[LAK on r2SCAN geometries] amorphous In-Ga-Zn-O (In:Ga:Zn = 3:1:2), In atom (bonded to 6 O; to 5 O without the defect; 2.71 Å from the defect) at interstitial H (charge +1; as a hydroxyl; nearest metals In at 2.6 Å, In at 2.6 Å, In at 2.7 Å, In at 3.1 Å and In at 3.3 Å) (remark: such values missed their lab check, which had only other elements; a learned potential made the glass): ¹¹⁵In C_Q = 142 MHz
[RPBE//r2SCAN+rVV10] otherwise unpassivated GaAs(110) surface, reaction PH3(g) + CH3* → PH2* + CH4(g) (exchange with a surface group; the molecule's H atom bonds to the surface group's C atom, and the rest of the molecule stays on the surface) at a surface Ga atom, H* on an As next to the site, 1.35 nm² cell (remark: not checked against measurements): activation energy from the adsorbed state = 1.24 eV, E_TS − E(separated reactants) = 1.03 eV, activation energy of the reverse reaction starting from the adsorbed products = 1.52 eV
[G0W0 from r2SCAN + r2SCAN relaxation energies] wurtzite GaN [P63mc], Re on Ga's site (remark: spin-orbit coupling matters here, and is left out; less sure for a partly filled d or f shell; a charge may not be stable; an unsure finite-size correction; the host's gap may be too narrow; not converged with the cell's size; not checked against measurements): (+4/+3) level relative to the valence band maximum = 0.22 eV
[PBEsol on rescaled r2SCAN geometries] RuSi [Pm-3m], O migration by the interstitial mechanism (remark: not checked against measurements; reaching this path from the most stable site may cost more): migration barrier for 3D diffusion without ZPE correction = 0.45 eV, ZPE-corrected 3D migration barrier (ZPE from r2SCAN) = 0.43 eV
[DFT (PBEsol)] rock-salt TiC [#225], Cr dopant on a Ti site (Cr_Ti) (remark: it may have changed its form; not checked against measurements): change in defect formation energy at +2% biaxial strain in the (001) plane = 186 meV
[r2SCAN+rVV10 with PBEsol's Born charges and ε∞] anatase TiO2 with 2 Y for Ti and 1 Mo for Ti in 8 formula units, lowest arrangement found, stress-free, space group P1, the ideal anatase cell's axes a ≤ b, single domain at 0 K and fixed strain (remark: this method missed its lab check; the anatase cell is partly reconstructed; the cell is polar, so this may be a frozen ferroelectric's response): smallest principal component of the static permittivity tensor = 16.4, intermediate principal static dielectric constant = 30.3, largest principal component of the total (electronic + ionic) static dielectric tensor = 50.2
[r2SCAN+rVV10] unsupported 6-cation-layer slab model of the rutile (P42/mnm) SnO2 (101) surface, substitutional NH on O sites, 1 per side per 27 Å² cell (remark: not checked against measurements; sensitive to the arrangement of H; the k-mesh can miss a band edge): mean ionization potential (IP) of the top and bottom surfaces = 6.19 eV, mean electron affinity of the two faces = 5.05 eV, computed E_gap (counting any surface states) = 1.14 eV
[r2SCAN+rVV10] amorphous MoO3, OH coverage 4.1 nm⁻² (native MoOx model), reaction O-H* + MoO2Cl2 → O-MoO2Cl* + HCl, 1.46 nm² supercell (remark: not checked against measurements; one patch of a glass that a learned potential made): reaction energy from the separated reactants to the separated products = 0.02 eV
[scalar-relativistic LDA] an isolated pair of neutral As and Ru atoms, lowest electronic state found, relative to the separate atoms (remark: not checked against measurements): potential energy of interaction with the atoms 1.3 Å apart = 34.80 eV, potential energy of interaction with the atoms 1.4 Å apart = 19.38 eV, potential energy of interaction with the atoms 1.5 Å apart = 9.600 eV, potential energy of interaction with the atoms 1.6 Å apart = 3.432 eV, potential energy of interaction with the atoms 1.8 Å apart = -2.647 eV, potential energy of interaction with the atoms 2 Å apart = -4.431 eV
[r2SCAN ΔSCF on r2SCAN+rVV10 geometries] SiO2 (amorphous, 4.1 surface OH per nm²), C atom (in C4H12N, which has no bond to the surface; bonded to 3 H and C; 2.0 Å below the adsorbate-free surface's top heavy atom) of reacted HNEt2 (turned into C4H12N (with H from the slab, with no bond to the surface)), adsorbate coverage of 0.69 per nm² (remark: not checked against measurements; one small patch, and a learned potential made the glass; the surface is metastable, as it has a lower form; other products may be lower): core-level C 1s binding-energy shift (relative to C bonded to 3 H and C in gaseous HNEt2) = -0.16 eV, initial-state part of the C 1s shift (relative to C bonded to 3 H and C in gaseous HNEt2) = 0.84 eV, final-state (screening) part of the C 1s shift (relative to C bonded to 3 H and C in gaseous HNEt2) = -1.00 eV
[ωB97X-D3(BJ)] gaseous NbEtF4, name: ethyltetrafluoroniobium: largest ∠F–Nb–F = 171 °
[r2SCAN+rVV10] α-PbO2-type TiO2 with 2 Gd substituted for Ti and 1 O vacancy per 12 formula units, relaxed to zero stress, lowest-energy configuration sampled, SG P1 (remark: not checked against measurements; the α-PbO2-type cell is partly reconstructed; the α-PbO2-type cell's phonons weren't tested): ⟨Ti–X⟩ bond length = 1.918 Å, effective number of neighbours coordinating titanium = 5.1, ⟨Gd–X⟩ bond length = 2.293 Å, effective number of neighbours coordinating gadolinium = 6.4
[PBE0-D3(BJ)] gas-phase reaction As(NMe2)3 + HF → AsF(NMe2)2 + HNMe2 (remark: not checked against measurements): ΔH_rxn at 298 K = -48.1 kJ/mol, reaction entropy at 298 K and 1 bar = 44 J/(mol K)
[PBE0-D3(BJ)//ωB97X-D3(BJ)] gas-phase dissociative electron attachment e⁻ + InMe2(nBu) → InMe2 + nBu⁻ (remark: not checked against measurements): E_th (thermochemical, 0 K) = 2.58 eV
[r2SCAN+rVV10] bare W(110) slab, reaction Hf(NMe2)4 → C8H23HfN4* + H* (by C-H scission; Hf(NMe2)4 = tetrakis(dimethylamido)hafnium) at a full inhibitor layer of butanal (bound by butanal → C4H7O* + ½ H2; 4.0 per nm²), less one molecule per cell,, 1.48 nm² supercell: Bader charge of the reacting W atom at the transition state = 0.24 e, Bader charge of the reacting C atom at the transition state = 0.28 e, Bader charge of the reacting H atom at the transition state = -0.21 e
[HSE06 on r2SCAN+rVV10 geometries] N vacancy at the 180° domain wall on (10-10) in wurtzite AlN, zigzag IDB*, ε_xx = ε_yy = +4% with z along the polar axis, charge q = +1, 1 defect per 94 Å² of domain wall, wall displaced as a flat plane (remark: not checked against measurements; uncorrected for its images' field, which can attract the wall): energy barrier for the domain wall to step through the defect in the easier direction = 1.731 eV, E_b (wall step through the defect, harder direction) = 1.901 eV, E_a for domain-wall motion past the defect (overall, easy direction) = 2.125 eV, E_a for domain-wall motion past the defect (overall, hard direction) = 2.138 eV